First-principles data

At the PBEsol on HSE06 geometries level, a Ca-on-Ga substitution complexed with a F interstitial defect in wurtzite GaN (charge -1, spin 1/2, about C1 symmetry, nucleus: Ga with 4 N at 1.89 to 1.94 Å, 1.89 Å from the atom with the most spin) (remark: the isotropic part lacks core polarization) shows an isotropic hyperfine parameter a(⁶⁹Ga) of -87.9 MHz and a ⁶⁹Ga anisotropic hyperfine parameter b (A∥ = a + 2b) of 5.07 MHz. According to r²SCAN on HSE06 geometries, Li on Ga's site next to Ti on Ga's site in β-Ga2O3 in C2/m (charge +2, spin 3/2, on the Ga site with 4 O at a mean 1.84 Å and the Ga site with 6 O at a mean 2.00 Å, about Cs symmetry, nucleus: Ga with 6 O at 1.93 to 2.06 Å, 4.4 Å from the atom with the most spin, mean of 2 alike) (remark: the ground state is unsure; the isotropic part lacks core polarization; in a test radical the isotropic part was over 25% off the all-electron value) has an isotropic hyperfine parameter a(⁶⁹Ga) of -19.7 MHz and a ⁶⁹Ga anisotropic hyperfine parameter b (A∥ = a + 2b) of -0.22 MHz.